{"compound": "GaLaSe2", "space_group": "Cm", "method": "r2SCAN+rVV10 and r2SCAN", "remark": "signs depend on the cell's orientation", "piezoelectric stress coefficient (e31) [C/m²]": -0.18, "piezoelectric stress coefficient (e32) [C/m²]": -0.16, "piezoelectric stress coefficient (e33) [C/m²]": 0.39, "piezoelectric stress coefficient (e35) [C/m²]": -0.01}
{"compound": "NH4BAsO4F", "space_group": "Cc", "method": "r2SCAN+rVV10 and r2SCAN", "remark": "signs depend on the cell's orientation", "piezoelectric stress coefficient (e31) [C/m²]": 0.09, "piezoelectric stress coefficient (e32) [C/m²]": 0.02, "piezoelectric stress coefficient (e33) [C/m²]": 0.18, "piezoelectric stress coefficient (e35) [C/m²]": 0.04}